Simulation summary

Mn2O4H [P2/m, No. 10] / r2SCAN+U / ρ: 4.69 g/cc
NiMnFeF6 [P312] / r2SCAN+U / formation energy per atom: -2.55 eV per atom
KBaMnO4 [Pnma, No. 62] / r2SCAN+U / formation energy per atom: -2.24 eV per atom
KCrTe2 [Fd-3m, No. 227] / r2SCAN / magnetization M: 0.75 μB/atom